ordered NiGe₀.₅Si₀.₅(100) surface [Pmn2₁], slab thickness = 10.1 Å / PET-OMat-S (machine-learned potential) / surface energy 1.52 J/m²
CrB-type CaSi [Cmcm], (001) surface, 7.7 Å film / DFT (PBEsol) / surface energy 0.94 J/m²
ordered Sn₀.₅Ge₀.₅O₂(100) surface [Pmn2₁], slab thickness = 9.3 Å / rigid-ion Morse (force field) / surface energy 2.18 J/m²
NiCu₅(100) surface [C2/m], slab thickness = 18.4 Å / DFT (PBEsol) / surface energy 1.72 J/m²
AlGaO₃(0001) surface [R3̄], slab thickness = 17.7 Å / SevenNet-0 (machine-learned potential) / surface energy 0.90 J/m²
RuGe2 [Fm-3m], (111) surface, 16.9 Å film / DFT (LDA) (remark: doubtful: it includes the strain energy of another functional's geometry) / surface energy 0.92 J/m²
Cd₂AsCl(112̄0) surface [R3m], slab thickness = 4.4 Å / DFT (PBEsol) / surface energy 0.15 J/m²
CdAs(010) surface [Pbca], slab thickness = 11.7 Å / PBE+D3 (remark: doubtful: it includes the strain energy of another functional's geometry) / surface energy 0.74 J/m²
BaFe₂S₄(100) surface [I4/m], slab thickness = 7.3 Å / PET-OMat-S (machine-learned potential) / surface energy 0.17 J/m²
Au [Fm-3m], (111) surface, 9.4 Å film / CHGNet 0.3.0 (machine-learned potential) / surface energy 0.36 J/m² [experiment: Au (Fm-3m): mean surface energy = 1.35 J/m² (solid-vapor)]
YScInN₃(110) surface [I4mm], slab thickness = 7.1 Å / DFT (PBE) / surface energy 0.84 J/m²
ThCu₂(101̄1) surface [P6/mmm], slab thickness = 10.1 Å / r²SCAN+SOC (remark: doubtful: it includes the strain energy of another functional's geometry) / surface energy 1.28 J/m²
bcc V(110) surface, slab thickness = 4.2 Å / EAM (force field) / surface energy 2.10 J/m² [experiment: V (bcc, Im-3m): mean surface energy = 2.5 J/m²]
ordered Cd₀.₅Zn₀.₅O(112̄0) surface [P3m1], slab thickness = 6.8 Å / DFT (r2SCAN) / surface energy 0.83 J/m²
SrI₂(001) surface [Pnma], slab thickness = 17.0 Å / PET-MAD-S 1.6+D3(BJ) (machine-learned potential) / surface energy 0.53 J/m²
ZrGeTe₄(110) surface [Cmc2₁], slab thickness = 7.7 Å / DFT (PBE) / surface energy 0.49 J/m²